{"compound": "MoO₂I on Si-terminated Mo₃Si(110)", "method": "rev-vdW-DF2", "shortest bond from adsorbate Mo to surface Si [Å]": 2.46, "shortest bond from adsorbate Mo to surface Mo [Å]": 2.67, "shortest bond from adsorbate I to surface Si [Å]": 3.02, "shortest bond from adsorbate I to surface Mo [Å]": 3.10, "shortest bond from adsorbate O to surface Si [Å]": 1.72, "shortest bond from adsorbate O to surface Mo [Å]": 2.22}
{"compound": "MoBr₃ adsorbed on the (110) facet of tetragonal-phase MoSi₂ terminated by molybdenum and silicon", "method": "rev-vdW-DF2", "shortest bond from adsorbate Mo to surface Si [Å]": 2.19, "shortest bond from adsorbate Mo to surface Mo [Å]": 3.05, "shortest bond from adsorbate Br to surface Mo [Å]": 2.74, "longest Mo-Br bond length within the adsorbate [Å]": 2.59}
{"compound": "MoCl on Si-terminated Mo₅Si₃(110)", "method": "rev-vdW-DF2", "shortest bond from adsorbate Mo to surface Si [Å]": 2.39, "shortest bond from adsorbate Mo to surface Mo [Å]": 3.02, "Mo-Cl bond length within the adsorbate [Å]": 2.26}